Simulation summary

With r²SCAN, we obtain for an In atom (bonded to 5 O; 2.58 Å from the defect) at an O vacancy (charge +2; the missing O was bonded to 2 In and 1 Zn; nearest metals In at 2.4 Å, Zn at 2.5 Å, In at 2.6 Å, In at 3.3 Å and In at 3.6 Å) in amorphous 10:1:1 indium-gallium-zinc oxide (remark: such values missed their lab check, which had only other elements; a learned potential made the glass; the structure isn't a minimum in HSE06; includes a lasting rearrangement of the glass) an indium-115 quadrupolar coupling C_Q of 228 MHz and a ηQ of 0.49. With r2SCAN on HSE06 geometries, we obtain for Co on C's site in C (Fd-3m) (charge -2, spin 3/2, about Td symmetry, nucleus: C with 4 C at 1.54 Å, 4.62 Å from the atom with the most spin, mean of 4 alike) a ∫(ρ↑ − ρ↓) dV over the atom's Voronoi cell of 0.002 electrons. With DD-PBE0 on HSE06 geometries, we obtain for platinum at an interstitial site (Ptᵢ) in 4H-SiC (4H polytype, charge -1, spin 1/2, about C1 symmetry, nucleus: Si with 4 C at 1.84 to 1.89 Å, 2.98 Å from the atom with the most spin) a ∫(ρ↑ − ρ↓) dV over the atom's Voronoi cell of 0.015 electrons. With r²SCAN, we obtain for a niobium–barium defect pair (Nb(Hf)–Ba(Hf)) in baddeleyite-type HfO₂ (charge -1, atom: Nb with 7 O at 1.87 to 2.37 Å, part of the defect) a net Bader charge on Nb in the ground state of 2.79 e. Calculations on an ordered alloy with Re substituting for 1 of 16 Mo atoms in Mo (Im3̄m, #229) (uncharged Mo₁₅Re ordered cell, symmetry Pm-3m, pulled along [100] under uniaxial stress) with GGA-PBEsol (remark: not checked against measurements; earlier instabilities weren't tested) yield an ideal tensile strength (first maximum of the true stress) of 28.7 GPa, a nominal tensile strain at the stress maximum of 12.5 % and a change in ideal tensile strength relative to the pure host of -4.8 %. With r²SCAN, we obtain for V_Ge near the SiO₂/Ge(001) interface (in Ge, 7.7 Å from interface 1, site coordinated by 4 Ge, EF at the Ge VBM, chemical potential referenced to Ge) (remark: one site in one model; not converged with the cell's size; not checked against measurements) a defect formation energy E_f for q = +1 of 3.46 eV, a defect formation energy E_f for q = 0 of 3.00 eV, a defect formation energy E_f for q = -1 of 2.83 eV, a defect formation energy E_f for q = -2 of 2.80 eV and a defect formation energy E_f for q = -3 of 3.32 eV. With B3LYP-D4/C-PCM, we obtain for TS2 for the aqueous acid hydrolysis of the Si-N bond in the Si(OH)₃-NHSiH₃ silicon nitride cluster by H₃O⁺ (no further explicit waters, etchant at 1 mol/L, associative path; at this point: Si-N breaks) a Si-N bond distance (bond to the leaving group) of 3.098 Å and an imaginary frequency (absolute value) of 123 1/cm. With RPBE//r2SCAN+rVV10, we obtain for the reaction O-H* + HfCl4 → O-HfCl3* + HCl (first ligand exchange) on Si(111), with one OH on each top Si atom (slab model with a 1.15 nm² lateral cell) (remark: r2SCAN+rVV10 missed its lab check on barriers) a back-reaction barrier (largest minimum-to-saddle climb) of 0.38 eV. With PBEsol on HSE06 geometries, we obtain for a bismuth-for-hafnium substitution (Bi(Hf)) in zircon-type HfSiO₄ (charge 0, spin 1/2, about D2d symmetry, nucleus: Hf with 8 O at 2.09 to 2.26 Å, 6.6 Å from the atom with the most spin, mean of 4 alike) (remark: the isotropic part lacks core polarization) a ¹⁷⁷Hf isotropic hyperfine parameter a_iso of 5.15 MHz and a ¹⁷⁷Hf anisotropic hyperfine parameter b (A∥ = a + 2b) of 0.46 MHz. Calculations on outward hopping of atomic B at the Nb(110) facet (B coverage 1.6 nm⁻², lowest-energy subsurface site (depth ≤ 2.15 Å) → lowest-energy adsorption site) with RPBE on rescaled rev-vdW-DF2 geometries (remark: not checked against measurements) yield a ZPE-uncorrected overall barrier of 0.93 eV. Calculations on gas-phase ligand exchange between Mo(CH₂CHCH₂)₄ and SiH₂Cl₂ to form Mo(CH₂CHCH₂)₃Cl and SiH₂ClCH₂CHCH₂ with ωB97M-V//ωB97X-D3(BJ) yield an Eckart tunnelling correction κ for the highest-energy TS at 100 °C of 1, an Eckart tunnelling correction κ for the highest-energy TS at 200 °C of 1, an Eckart tunnelling correction κ for the highest-energy TS at 300 °C of 1 and an Eckart tunnelling correction κ for the highest-energy TS at 400 °C of 1. With LAK on r2SCAN geometries, we obtain for an O atom (bonded to 4 In at 2.12 to 2.52 Å) in glassy In₂O₃ (melt-quench model no. 7, without defects) (remark: such values missed their lab check; a learned potential made the glass) a ¹⁷O quadrupole coupling C_Q (eQV_zz/h) of -3.32 MHz. With HSE06 ΔSCF on r2SCAN+rVV10 geometries, we obtain for a Si atom (in C3H9Si; bonded to 3 C, and to O of the surface) of reacted SiMe3Cl (split into C3H9Si (on O) and Cl (on Ti)) on bare TiO₂ rutile (110) surface (adsorbed at a surface density of 0.87 × 10¹⁴ per cm²) (remark: not checked against measurements; other products may be lower) a Si 2p3/2 CLS (ref.: Si bonded to 3 C and 1 Cl in gas-phase TMSCl) of -0.78 eV. With optB88-vdW//rev-vdW-DF2, we obtain for the reaction AlH(CH3)2* → AlH(CH3)* + CH3* on Al-terminated RuAl(100) precovered with 5.6 Cl per nm² (1.07 nm² cell) (remark: the same calculation in rev-vdW-DF2 missed its lab check on clean surfaces' barriers; the barrier may be too high, as the path starts above the reactants' lowest state; the search may have missed a lower arrangement of the layer; no saddle was found on the path) a peak energy of the proposed reaction pathway with respect to the adsorbed reactant of 0.75 eV, an energy at the proposed path's maximum minus that of the non-interacting adsorbed products of 0.74 eV, a highest energy on the proposed pathway, relative to the vapor-phase reactant of -1.53 eV and an E_max(covered) − E_max(clean) along the proposed path, each referenced to the gas of -0.21 eV. With LAK on r2SCAN geometries, we obtain for an O atom (bonded to 3 In and 1 Zn at 2.10 to 2.19 Å) in a-In-Zn-O (cation ratio In:Zn = 2:1) (melt-quench model no. 5, without defects) (remark: such values missed their lab check; a learned potential made the glass) a ¹⁷O quadrupole coupling C_Q (eQV_zz/h) of 1.94 MHz. Calculations on diffusion of the pair of substitutional Cl and a vacancy on Ni sites along the Σ9 (221)[1-10] symmetric tilt grain boundary in CsCl-type NiAl with GGA-PBEsol (remark: not checked against measurements; the defect's lowest form includes an antisite, and might come apart) yield a segregation energy referenced to the identical defect in bulk NiAl (negative values favor segregation) of -1.40 eV. With DFT-LDA, we obtain for polar orthorhombic (Pca21) HfO2 with Ba on 6.25% of the cation sites and Nb on 12.5% of the cation sites (stress-free, one quasi-random Hf26Nb4Ba2O64 cell, uniform polarization reversal with the polar and spacer layers swapping roles) (remark: the same calculation in r2SCAN+rVV10 missed its lab check; real films switch at far lower fields) an intrinsic coercive field from the maximum slope of the switching path, forward of 16.1 MV/cm and an intrinsic coercive field from the maximum slope of the switching path, backward of 17.4 MV/cm. With r2SCAN+rVV10, we obtain for the removal of one surface atom as Pd(g) on palladium (111) surface, bare before adsorption, with 11.4 × 10¹⁴ Br atoms/cm² adsorbed (periodic surface cell, 0.79 nm² in area) (remark: not checked against measurements; a rebuilt layer, which a real surface needn't reach; an upper bound; its electronic state is in doubt; r2SCAN+rVV10's magnetism here may be an artefact) a lowest removal energy found among the sites, with any ligands supplied by the surface of 4.63 eV. With PBEsol ΔSCF on r2SCAN+rVV10 geometries, we obtain for a Br atom (in Br2Si; bonded to Si; one of 2 alike) of reacted SiBr4 (split into Br2Si (on Co and Si) and 2 × Br (on Co and Si)) on bare CoSi2(111), ending in a Si-Co-Si trilayer (coverage 0.91 per nm²) (remark: not checked against measurements; other products may be lower) a BE(Br 3d5/2) + Φ(adsorbate-free surface) − BE(Br 3d5/2, Br bonded to Si in SiBr₄ gas) of -2.37 eV. With BEEF-vdW on rev-vdW-DF2 geometries, we obtain for an ordered monolayer of the aminosilane C22H49NSi (O-H* + R-SiMe2(NMe2) → O-SiMe2R* + HNMe2, R = octadecyl) on α-quartz SiO₂(0001) with a surface concentration of geminal silanols of 9.7 × 10¹⁴ cm⁻² (3.25 molecules/nm², 2 per cell) (remark: this kind of calculation missed its lab check; such changes were mostly too negative) a work function change upon coating (vacuum level shift, no band bending) of -1.38 eV. Calculations on a copper–aluminum defect pair (Cu(Zn)–Al(Zn)) in wurtzite ZnO (P6₃mc, #186) (charge 0, C1 symmetry, local vibrational mode: the 6th highest of 7, in a phonon gap) with r²SCAN (remark: its lab check passed, but had no case like this; the structure may be metastable in r2SCAN) yield a harmonic frequency of 313 1/cm. Calculations on the hydrolysis of the Si–N linkage of the SiF₂-NH moiety in a ring-shaped silicon nitride model cluster, SiF₂NH(SiH₂NH), in water with H₃O⁺ acting as the acid (3 additional explicit waters, etchant concentration 1 mol/L, associative mechanism, alternative to the lowest-energy path located) with ωB97M-V/C-PCM//B3LYP-D4 (remark: this method missed its lab check; the vibrations don't confirm a saddle; ωB97M-V's Si-N barriers are far below those from measured etch rates) yield a Δ‡G at 25 °C (greatest increase from the reactants or any preceding local minimum) of 39.9 kJ/mol. Calculations on an O atom (bonded to 2 In and 1 Ga; 3.65 Å from the defect) at interstitial H (charge -1; as a hydroxyl; nearest metals Zn at 2.2 Å, In at 2.4 Å, In at 2.6 Å, In at 2.8 Å and Ga at 3.3 Å) in amorphous 2:3:1 indium-gallium-zinc oxide with r²SCAN (remark: not checked against measurements; a learned potential made the glass; metals trap two of the electrons, and in HSE06 such forms are almost never as stable as charge +1; without the cell's charged background, about 0.2 eV higher per unit of positive charge; with the core hole its sign may differ) yield a ΔEB(O 1s, initial state) with respect to the pristine-film O average of -0.31 eV and a ΔEB(O 1s, initial state) with respect to the same site in the defect-free cell of -0.46 eV. Calculations on Ge on Al's site next to Li on Al's site in wurtzite AlN (P63mc) (charge +1, spin 1, about C1 symmetry, nucleus: N with 3 Al at 1.89 to 1.90 Å and 1 Li at 2.30 Å, 3.45 Å from the atom with the most spin) with HSE (remark: the ground state is unsure) yield a ¹⁴N Fermi contact hyperfine constant of 10.3 MHz, a ¹⁴N anisotropic hyperfine constant b (A∥ = a + 2b) of 17.1 MHz, a quadrupolar coupling constant CQ for nitrogen-14 of 5.43 MHz, a quadrupolar asymmetry parameter ηQ of 0.04, a ∫(ρ↑ − ρ↓) dV over the atom's Voronoi cell of 0.735 electrons and a PAW-sphere s spin population of the atom of 0.017 electrons.